## amorphous SiO2 with 4.1 OH per nm², band of the umbrella of CH3 bonded to Si (2 modes per cell) at the reacting site after the step O-H* + SiMe3(OMe) → O-SiMe2(OMe)* + CH4, 1.5 nm² cell
PBEsol results
remark: such values missed their lab check in r2SCAN+rVV10; one small patch, and a learned potential made the glass; the product may have lower forms
mean harmonic wavenumber weighted by IR intensity: 1226 cm⁻¹